compound, space group, system, method, remark, ΔEf [eV]
SnSi3C2Ge2, "Pm, #6", "neutral Si vacancy (site 5 of 6), 32-atom supercell, elemental reference states", r2SCAN meta-GGA, -, 2.7
Hf3Co, Cmcm, "neutral Co vacancy, 24-atom cell, Co-rich", HSE06 hybrid DFT, doubtful: it includes the strain energy of another functional's geometry, 0.8
PdAu2Al6, C2/m, "neutral Al vacancy (next to 6 Al, 2 Au and 2 Pd), 45-atom cell, from the pure elements", PET-OMat-S (machine-learned potential), -, 1.7
Mg2Sn3ZnO6, "Pm, #6", "neutral Mg vacancy (site 1 of 2), 24-atom supercell, elemental reference states", r2SCAN+rVV10, doubtful: it includes the strain energy of another functional's geometry, 6.2
Y2Pt3CuGa4, "P-4m2, #115", "neutral antisite Cu on the Pt sublattice (5-fold site), 30-atom supercell, elemental reference states", HSE06 hybrid DFT, doubtful: it includes the strain energy of another functional's geometry, 1.6
Sc2CoSi2, "C2/m, #12", "neutral Sc vacancy (6-fold site), 30-atom supercell, elemental reference states", DFT-LDA, doubtful: it includes the strain energy of another functional's geometry, 3.5
ScPtAu, "I4mm, #107", "neutral antisite Au on the Sc sublattice, 27-atom supercell, elemental reference states", LDA+SOC, -, 2.7
ordered ZnS0.5Se0.5, "Cm, #8", "neutral Se interstitial, 24-atom supercell, elemental reference states", MACE-MPA-0 (machine-learned potential), -, 2.4
Cu2GaAlO4, Pmma, "neutral Cu-on-Ga antisite, 32-atom cell, from the pure elements", GGA-PBEsol, -, 3.4
Pd2SnSe3, P-3, "neutral Pd interstitial, 36-atom cell, from the pure elements", GGA-PBEsol, -, -0.4
Ba4ScNb3O12, "Im-3m, #229", "neutral Ba vacancy, 40-atom supercell, elemental reference states", GGA-PBEsol, -, 3.3
Nb8Ge, "Fmmm, #69", "neutral Nb vacancy (next to 1 Ge and 13 Nb), 36-atom host supercell, Ge-rich regime", HSE06 hybrid DFT, doubtful: it includes the strain energy of another functional's geometry, 3.0